Calculated properties

r²SCAN gives trigonal Au$_3$Pd$_2$ (space group P-3m1, trigonal) a bulk modulus of 165 GPa.